First-principles data

compound; space group; system; functional; lattice constant a [Å]; lattice constant c [Å]; mean distance from the doped site to its 4 nearest neighbours [Å]; change in volume per atom [%]
Li2InGaS4; I-4, tetragonal; Ge replacing In (GeIn), 1-in-4 replacement; r²SCAN; 5.635; 10.73; 2.416; -0.395